Calculations on MoIr5 in Cmmm (at 4 GPa) with DFT (r2SCAN) yield a d_max from Ir to its first coordination shell of 2.812 Å and a volumetric strain of -1.078 %.